DFT results

| compound | space group | system | method | result |
|---|---|---|---|---|
| hexagonal WSi2 | P6_222 | (11-20)-plane biaxial strain: +2% | r2SCAN meta-GGA | strain energy per atom 17.07 meV atom⁻¹; average in-plane stress (tensile positive) 9.882 GPa |
| Ca3SiSe | Imma | (001)-plane biaxial strain: -2% | HSE06@PBE | computed energy band gap 0.91 eV |